HSE06 on r2SCAN geometries predicts that an In atom (bonded to 6 O; 3.84 Å from the defect) at an O vacancy (charge 0; the missing O was bonded to 2 Ga and 3 Zn; nearest metals Zn at 1.7 Å, Ga at 1.7 Å, Ga at 2.3 Å, Zn at 2.4 Å and Zn at 2.5 Å) in a-InGaZnO<sub>4</sub> at a low density of 5.53 g/cm³ (remark: such values missed their lab check, which had only other elements; a learned potential made the glass) has a quadrupole coupling C_Q of ¹¹⁵In of -139 MHz.